{"compound": "Cl_i in amorphous InGaZnO4 with a low mass density of 5.24 g/cm³", "system": "charge -1, as a chloride ion, with Cl bonded to Zn at 2.37 Å, Zn at 2.53 Å", "method": "DFT (r2SCAN)", "remark": "a learned potential made the glass", "highest harmonic wavenumber of the defect's atoms, with the host held [cm-1]": 219, "Bader charge of that Cl [e]": -0.68}